Calculated properties

PBEsol gives a Se substitutional on P (next to 3 Al and 1 Ga) in ordered Ga0.5Al0.5P (P3m1, #156) (1 in every 18 substituted) a lattice constant a of 3.856 Å, a lattice constant c of 6.356 Å, a mean distance from the doped site to its 4 nearest neighbours of 2.520 Å and a change in volume per atom of 0.877 %. SevenNet-0 (machine-learned potential) gives chalcopyrite zinc tin phosphide a volume of 23.3 Å³/atom.